Calculated properties

DFT-PBEsol gives the (100) surface of rutile VO2 in P42/mnm (11.3 Å film) a density of states within about 0.2 eV of the Fermi energy of 0.465 states/eV per atom, a spin polarization P close to the Fermi level of 84.65 % and a maximum local spin moment of 1.245 μB.